{"formula": "Y2Ga2GeSi", "sg": "Amm2", "xc": "r²SCAN", "Y 4d partial density of states at the Fermi level per eV per Y atom": 0.34, "Ga 4s partial density of states at the Fermi level per eV per Ga atom": 0.059, "Ga 4p partial density of states at the Fermi level per eV per Ga atom": 0.10, "Ge 4s partial density of states at the Fermi level per eV per Ge atom": 0.021, "Ge 4p partial density of states at the Fermi level per eV per Ge atom": 0.33, "Si 3p partial density of states at the Fermi level per eV per Si atom": 0.30}
{"formula": "monoclinic LaSr5Se6", "sg": "C2/m", "xc": "r2SCAN+rVV10", "Sr 4d partial density of states at the Fermi level per eV per Sr atom": 0.31, "La 5d partial density of states at the Fermi level per eV per La atom": 0.82, "La 4f partial density of states at the Fermi level per eV per La atom": 0.11, "Se 4p partial density of states at the Fermi level per eV per Se atom": 0.026}
{"formula": "monoclinic Co2Tb3Ge4", "sg": "C2/m", "xc": "r²SCAN", "Tb 5d partial density of states at the Fermi level per eV per Tb atom": 0.54, "Co 3d partial density of states at the Fermi level per eV per Co atom": 0.74, "Ge 4s partial density of states at the Fermi level per eV per Ge atom": 0.020, "Ge 4p partial density of states at the Fermi level per eV per Ge atom": 0.19}
{"formula": "monoclinic Mo5Ta", "sg": "C2/m", "xc": "r²SCAN", "Ta 5d partial density of states at the Fermi level per eV per Ta atom": 0.35, "Mo 4d partial density of states at the Fermi level per eV per Mo atom": 0.41}
{"formula": "tetragonal Sn12La3Ca", "sg": "P4/mmm", "xc": "r²SCAN", "Ca 3d partial density of states at the Fermi level per eV per Ca atom": 0.26, "La 5d partial density of states at the Fermi level per eV per La atom": 0.46, "La 4f partial density of states at the Fermi level per eV per La atom": 0.24, "Sn 5s partial density of states at the Fermi level per eV per Sn atom": 0.084, "Sn 5p partial density of states at the Fermi level per eV per Sn atom": 0.45}
{"formula": "CrNb2Te4", "sg": "C2/m", "xc": "r²SCAN", "Cr 3d partial density of states at the Fermi level per eV per Cr atom": 0.21, "Nb 4d partial density of states at the Fermi level per eV per Nb atom": 0.64, "Te 5s partial density of states at the Fermi level per eV per Te atom": 0.008, "Te 5p partial density of states at the Fermi level per eV per Te atom": 0.13}
{"formula": "cubic AlAgCuY", "sg": "F-43m", "xc": "r²SCAN", "Y 4d partial density of states at the Fermi level per eV per Y atom": 0.65, "Cu 3d partial density of states at the Fermi level per eV per Cu atom": 0.10, "Ag 4d partial density of states at the Fermi level per eV per Ag atom": 0.057, "Al 3p partial density of states at the Fermi level per eV per Al atom": 0.37}
{"formula": "TiVZn", "sg": "P21/m", "xc": "r²SCAN", "Ti 3d partial density of states at the Fermi level per eV per Ti atom": 0.64, "V 3d partial density of states at the Fermi level per eV per V atom": 0.49, "Zn 3d partial density of states at the Fermi level per eV per Zn atom": 0.011}
{"formula": "tetragonal ZnWTi", "sg": "P4/nmm", "xc": "r²SCAN", "Ti 3d partial density of states at the Fermi level per eV per Ti atom": 1.33, "W 5d partial density of states at the Fermi level per eV per W atom": 0.27, "Zn 3d partial density of states at the Fermi level per eV per Zn atom": 0.021}
{"formula": "Ba2Rh4Si5", "sg": "Cmcm", "xc": "r²SCAN", "Ba 5d partial density of states at the Fermi level per eV per Ba atom": 0.11, "Rh 4d partial density of states at the Fermi level per eV per Rh atom": 0.23, "Si 3p partial density of states at the Fermi level per eV per Si atom": 0.15}
{"formula": "Hf3ZrAu2", "sg": "P4mm", "xc": "r²SCAN", "Hf 5d partial density of states at the Fermi level per eV per Hf atom": 0.27, "Zr 4d partial density of states at the Fermi level per eV per Zr atom": 0.32, "Au 5d partial density of states at the Fermi level per eV per Au atom": 0.045}
{"formula": "Ta2NbMo3", "sg": "P4/mmm", "xc": "r²SCAN", "Ta 5d partial density of states at the Fermi level per eV per Ta atom": 0.36, "Nb 4d partial density of states at the Fermi level per eV per Nb atom": 0.38, "Mo 4d partial density of states at the Fermi level per eV per Mo atom": 0.53}
{"formula": "trigonal Nb2CuSe4", "sg": "P3m1", "xc": "r2SCAN+rVV10", "Cu 3d partial density of states at the Fermi level per eV per Cu atom": 0.085, "Nb 4d partial density of states at the Fermi level per eV per Nb atom": 1.10, "Se 4p partial density of states at the Fermi level per eV per Se atom": 0.13}
{"formula": "cubic Ni3MgN", "sg": "Pm-3m", "xc": "r²SCAN", "Ni 3d partial density of states at the Fermi level per eV per Ni atom": 0.72, "N 2p partial density of states at the Fermi level per eV per N atom": 0.46}
{"formula": "hexagonal InCa3O", "sg": "P6_3/mmc", "xc": "r²SCAN", "Ca 3d partial density of states at the Fermi level per eV per Ca atom": 0.23, "In 5s partial density of states at the Fermi level per eV per In atom": 0.014, "In 5p partial density of states at the Fermi level per eV per In atom": 0.90, "O 2p partial density of states at the Fermi level per eV per O atom": 0.023}
{"formula": "tetragonal Ga2MnTi", "sg": "P4/mmm", "xc": "r²SCAN", "Ti 3d partial density of states at the Fermi level per eV per Ti atom": 1.10, "Mn 3d partial density of states at the Fermi level per eV per Mn atom": 0.80, "Ga 4s partial density of states at the Fermi level per eV per Ga atom": 0.017, "Ga 4p partial density of states at the Fermi level per eV per Ga atom": 0.17}